Simulation summary

| formula | symmetry | theory | result |
|---|---|---|---|
| Mg₂Pd₃In | P-3m1 | r²SCAN | EFG Vzz (Mg) 0.16 ×10²¹ V/m²; η of the EFG at Mg 0.00; magnitude of e²qQ/h at the Mg site 0.760 MHz; highest zero-field quadrupole resonance frequency of the Mg nuclei 0.228 MHz; EFG Vzz (In) -2.42 ×10²¹ V/m²; η of the EFG at In 0.00 |
| CoInGa₂O₆ | C2/c | r2SCAN+U | effective mass of electrons 24.00 m0 |
| Cr2Ge2O7 | C2/m | r2SCAN+U | E_above_hull 111 meV/atom; crystallographic density Dx 4.78 g/cm^3 |
| VNiGa₂ | P4/mmm | r²SCAN | EFG Vzz (V) 1.59 ×10²¹ V/m²; η of the EFG at V 0.00; magnitude of e²qQ/h at the V site 2.00 MHz; highest zero-field quadrupole resonance frequency of the V nuclei 0.428 MHz; EFG Vzz (Ni) 4.17 ×10²¹ V/m²; η of the EFG at Ni 0.00 |
| C6H16In2N2Se5 | C2/c | r2SCAN+rVV10 shifted to the HSE06 gap | RI at 589 nm (along b) 2.07; RI at 589 nm (vibration direction 6° from a) 2.07; index of refraction at 589 nm almost perpendicular to the ab-plane 2.23 |
| Rb2MoAs2O9 | P-1 | r²SCAN | number of electrons in occupied 4p states per Rb atom 6.0; occupied Rb 4p band centre relative to the VBM -7.91 eV; number of electrons in occupied 4d states per Mo atom 3.4; occupied Mo 4d band centre relative to the VBM -3.84 eV; number of electrons in occupied 4s states per As atom 0.5; occupied As 4s band centre relative to the VBM -8.17 eV |
| K₂SrCu(NO₂)₆ | Fmmm | r2SCAN shifted to the HSE06 gap | n (E ∥ a, λ = 589 nm) 1.76; RI at 589 nm (along b) 1.76; index of refraction for c-polarized light (589 nm) 1.67 |
| C₂₂H₁₀O₄ | P-1 | r2SCAN+rVV10 | valence-band hole effective mass at an angle of 15° to a 6.3 m0; mh* (16° from c*) 11 m0; hole effective mass at 5° from the normal to the ac plane 36 m0 |